Cd<sub>5</sub>Mn<sub>3</sub>Se<sub>4</sub>Te<sub>4</sub> (R3m, No. 160) was studied in MACE-MPA-0 (machine-learned potential) (remark: not the ground state; without LO-TO splitting), where its highest zone-center phonon equals 212 cm⁻¹.
RbMnSe<sub>2</sub> (I-4m2, No. 119) was studied in DFT-r2SCAN (remark: without LO-TO splitting), where its highest zone-center phonon equals 250 cm⁻¹.
Within PET-MAD-S 1.6 (machine-learned potential), HfV3C2N2 (Pmmm) (remark: without LO-TO splitting) is found to have a highest zone-center phonon of 719 cm⁻¹.
Within PET-OMAD-S (machine-learned potential), SnSi<sub>3</sub> (R3m, No. 160) (remark: without LO-TO splitting) is found to have a highest zone-center phonon of 468 cm⁻¹.
Within MACE-MPA-0 (machine-learned potential), K<sub>2</sub>CdSiO<sub>4</sub> (I-4, No. 82) (remark: doubtful: it relaxed to a cell whose proportions differ from the given one's by over 8%; without LO-TO splitting) is found to have a highest zone-center phonon of 816 cm⁻¹.
Ga<sub>4</sub>BAs<sub>5</sub> (I-4m2, No. 119) (-2% uniaxial strain along [100]) was studied in DFT-PBEsol (remark: without LO-TO splitting), where its highest zone-center phonon equals 572 cm⁻¹.
BeZnGe2N4 (I-4) (at 4.5 GPa) was studied in DFT-r2SCAN (remark: without LO-TO splitting), where its highest zone-center phonon equals 784 cm⁻¹.
Within DFT-PBEsol, Hf<sub>2</sub>InN (P6<sub>3</sub>/mmc, No. 194) (remark: without LO-TO splitting) is found to have a highest zone-center phonon of 543 cm⁻¹.
Within HSE06+D3(BJ), tetraarsenic pentasulfide (As<sub>4</sub>S<sub>5</sub>) (P2<sub>1</sub>/m, No. 11) (at 2 GPa) (remark: without LO-TO splitting) is found to have a highest zone-center phonon of 409 cm⁻¹.
Within PET-MAD-S 1.6 (machine-learned potential), ZrNbCSi (P-3m1, No. 164) (remark: without LO-TO splitting) is found to have a highest zone-center phonon of 552 cm⁻¹.
AgAu4Sn (F-43m) was studied in DFT-r2SCAN (remark: without LO-TO splitting), where its highest zone-center phonon equals 216 cm⁻¹.
Within r2SCAN+D3(BJ), wolframite-type MgMoO4 (P2/c) (at 4 GPa) (remark: without LO-TO splitting) is found to have a highest zone-center phonon of 925 cm⁻¹.
Within DFT-PBEsol, MgLaPt<sub>2</sub>P<sub>2</sub> (P-3m1, No. 164) (remark: without LO-TO splitting) is found to have a highest zone-center phonon of 326 cm⁻¹.
NbMoSeTe<sub>3</sub> (P3m1, No. 156) was studied in rVV10 (remark: without LO-TO splitting), where its highest zone-center phonon equals 265 cm⁻¹.
Within optB88-vdW, ScAuS<sub>2</sub> (P3m1, No. 156) (remark: without LO-TO splitting) is found to have a highest zone-center phonon of 372 cm⁻¹.
K2NiF4-type Rb2MgF4 (I4/mmm) (+3% uniaxial strain along [100]) was studied in DFT-PBEsol (remark: without LO-TO splitting), where its highest zone-center phonon equals 432 cm⁻¹.